First-principles data

[RPBE-D3//r2SCAN+rVV10] RuCp2 adsorbed on 4H-SiC(000-1), with one H on each top C atom, molecular adsorption, coverage 1.02 nm⁻² (remark: not checked against measurements): adsorption energy (negative if bound) = -0.55 eV
[CCSD(T)//ωB97X-D3(BJ)] the gas-phase dissociation VCl3(SMe) → VCl2(SMe) + Cl (remark: not checked against measurements; some of this molecule's thresholds have a large triples correction): bond dissociation energy at 0 K = 3.58 eV
[PBE0-D3(BJ)//ωB97X-D3(BJ)] the reactant complex of the gas-phase ligand exchange AlHCl2 + BH3 → AlH2Cl + BH2Cl, singlet (remark: not checked against measurements): enthalpy at 298 K relative to the separated reactants = -166.1 kJ/mol
[HSE06] HfO4Zr (Pc), Sr_Hf-V_O pair, polar orthorhombic phase, Hf and Zr in alternate (001) planes, charge -1, spin 1/2, on the O site with 2 Hf and 1 Zr at a mean 2.11 Å, about C1 symmetry, nucleus: Zr with 6 O at 2.03 to 2.24 Å, with the most spin: net f spin on the atom (in its PAW sphere) = 0.001 electrons
[optB86b-vdW on r2SCAN geometries] RhSi (Pnma), vacancy-assisted La migration, replacing silicon, paired with a silicon vacancy, b the shortest and c the longest axis (remark: the same calculation in r2SCAN missed its lab check; may not be converged with the cell's size): activation energy of diffusion at a fixed vacancy concentration = 0.18 eV
[r2SCAN+rVV10] adsorbate-free Ti (0001) facet, surface Ti atom (bonded to 9 Ti, and to C and Co of the adsorbate; 0.2 Å above the adsorbate-free surface's top heavy atom) beside the adsorbed product of the step CoCp(CO)2 → Co(C5H5)(CO)* + CO*, areal coverage of 0.84 per square nanometer (remark: the product may have lower forms): shortest bond length Ti-Ti = 2.72 Å, longest bond length Ti-Ti = 3.09 Å, bond length Ti-C (to the adsorbate) = 2.68 Å, bond length Ti-Co (to the adsorbate) = 2.98 Å
[TASK on r2SCAN+rVV10 geometries] 2H-MoSe2 (space group P63/mmc) with I replacing 2.08% of the Se atoms (6.7×10²⁰ cm⁻³), layered bulk, periodic dopants (q = 0), undoped r2SCAN+rVV10 cell, w/o SOC (remark: not checked against measurements; its carriers are neither clearly free nor bound): energy of the conduction valley at 0.25 of the way from K to H relative to the band edge (undoped host) = 0.032 eV, depth of the valence valley at K below the valence band edge (undoped host) = 0.330 eV, change on doping in the depth of the valence valley at K below the valence band edge = -0.013 eV
[HSE06] polar Pca2₁ Hf0.5Zr0.5O2 with cation-site Sc and anion-site F fractions of 3.12% and 1.56% respectively, 0 GPa, Zr16Hf15ScO63F quasirandom supercell, single configuration (remark: not checked against measurements): lattice constant a = 5.255 Å, lattice constant b = 5.045 Å, lattice constant c = 5.075 Å
[r2SCAN+rVV10 on r2SCAN geometries] an extra Ir atom in amorphous Y2Si2O7, charge +1, mean over cells (remark: not checked against measurements; a learned potential made the glass; a lower path may be missing): barrier to migrate 10 Å from its lowest site = 3.14 eV
[PBEsol on HSE06 geometries] α-quartz GeO2, F_O-V_O pair, charge 0, spin 1/2, about C1 symmetry, nucleus: Ge with 2 O at 1.78 to 1.79 Å, 2.77 Å from the atom with the most spin (remark: this charge is never the stable one; the isotropic part lacks core polarization): isotropic ⁷³Ge hyperfine coupling a = -439 MHz, axial ⁷³Ge hyperfine coupling b (A∥ = a + 2b) = -9.15 MHz
[rev-vdW-DF2] H2O* ⟶ OH* + H* on a 7.6 nm⁻² O-precovered, Si-terminated PtSi(011) surface (b < a < c), slab area 1.58 × 10⁻¹⁴ cm² per cell (remark: this method missed its lab check on clean surfaces' barriers; the layer has a lower arrangement that the search missed; the surface itself rearranges; counts from the reactant's rearranged layer; may include a further rebuilding of the surface): energy of the transition state less that on the clean surface, both relative to the gas = -0.09 eV
[PBEsol] OH-terminated α-cristobalite SiO2(101) with 4.9 single Si-OH groups per nm², band of the O-H stretch of OH bonded to Si (one mode per cell) at the reacting site before the step B-O-H* + HfCl4 → B-O-HfCl3* + HCl (earlier: BCl3 binds at O-H and loses Cl as HCl, then H2O replaces the grafted group's Cl with OH, releasing HCl (twice)), computational cell 1.6 nm² in area (remark: such values missed their lab check in r2SCAN+rVV10): harmonic wavenumber = 3655 cm-1
[r2SCAN+rVV10//rev-vdW-DF2] elementary step Co(CO)3* → Co(CO)2* + CO* over the Si termination of CoSi2(111) in the presence of preadsorbed cobalt (2.7 atoms/nm²), slab area 1.12 × 10⁻¹⁴ cm² per cell (remark: this method puts whole depositions too far uphill; may include the slab's own magnetism; the program warned about an electronic state): reaction energy (each species adsorbed separately) = -0.09 eV
[r2SCAN] Ar at the Σ7 (321)/[-111] symmetric tilt GB in bcc Mo, solute swapped for a Mo atom 1.7 Å from the plane of the boundary, one per 0.93 nm² of boundary area (remark: this method missed its lab check): segregation energy from a substitutional site in bulk Mo (negative if bound) = -1.74 eV
[r2SCAN] a Si vacancy near the interface of HfO2/SiO2 on Si0.75Ge0.25(001) strained to Si, 7.3 Å into the Si0.75Ge0.25 from interface 4, the lower (001) face of Si0.75Ge0.25 against SiO2, at a site bonded to 1 Ge + 3 Si, Fermi level at the VBM of Si0.75Ge0.25, against Si (remark: one site in one model; a nearby site is lower; a lower state of another sort isn't counted; includes a wider rearrangement of the stack; not checked against measurements): formation energy (charge 0) = 3.44 eV
[RPBE on r2SCAN geometries] Pt_Ti in a-TiSi, arithmetic mean over sites (remark: not checked against measurements; a learned potential made the glass): substitution energy (against bulk Pt and bulk Ti) = 0.09 eV